Simulation summary

According to transition-state theory on rev-vdW-DF2//r2SCAN+rVV10, HfCl4 adsorbed on a full inhibitor layer of butanethiol (bound by BuSH → C4H9S* + H*; 2.5 per nm²) on clean (100)-oriented TiC surface (lateral cell area: 1.21 nm²) (remark: not checked against measurements; with estimated vibrations) has an Arrhenius activation energy Ea,des for desorption of the intact molecule, T = 250 °C of 2.29 eV, a 150 °C rate constant for desorption as the intact molecule, as log10(k/s⁻¹) of -9.6, a 250 °C rate constant for desorption as the intact molecule, as log10(k/s⁻¹) of -4.4 and a 350 °C rate constant for desorption as the intact molecule, as log10(k/s⁻¹) of -0.8.
At the RPBE//rev-vdW-DF2 level, the reaction RuO(dmpd)* → RuO* + dmpd* on Ru(10-11) (dmpd: 2,4-dimethylpentadienyl) (remark: this method puts whole depositions too far uphill) shows a ΔrE for separately adsorbed species of -0.04 eV.